- CrF3 (space group R-3): r2SCAN+U+rVV10 nearest neighbours (Cr–F) 1.92 Å
- Ca2ScZn3 (space group Cmmm): r2SCAN meta-GGA colour CIELAB (L*) 75, colour CIELAB (a*) 3, colour CIELAB (b*) -3, colour CIELAB (C*) 4
- Mg3FeO4 (space group Fmmm): r2SCAN+U shifted to the HSE06 gap onset of direct absorption at 1 per μm 4.65 eV, calculated onset above band gap 1.32 eV, onset of direct absorption at 10 per μm 5.66 eV, direct absorption at 589 nm 0.00 per μm, efficiency of an ideal solar cell 0.5 μm thick by direct absorption 0.1 %
- Y4Ag2In5 (space group P2/m): r2SCAN meta-GGA elastic constant (C11) 119 GPa, elastic constant (C12) 43.3 GPa, elastic constant (C13) 49.2 GPa, elastic constant (C22) 68.8 GPa, elastic constant (C23) 55.9 GPa, elastic constant (C33) 112 GPa
- NaMgPO4 (space group Pnma): HSE06 hybrid DFT calculated least direct gap 6.91 eV, calculated band gap with spin-orbit coupling 6.91 eV
- CaMnI4 (space group C2/m): r2SCAN+U+rVV10 energy above hull 16 meV/atom, density 4.50 g/cm³, formation energy with spin-orbit coupling -1.314 eV/atom
- MgAlF5 (space group P212121): r2SCAN meta-GGA electron density of states mass 0.54 m_e, effective density of conduction states at 300 K 1e+19 per cm³, distance to the next conduction band 0.92 eV, hole mass 16 m_e, hole density of states mass 14 m_e, effective density of valence states at 300 K 1.3e+21 per cm³
- Ca3Ni2P3 (space group Cmcm): r2SCAN meta-GGA bulk modulus 80 GPa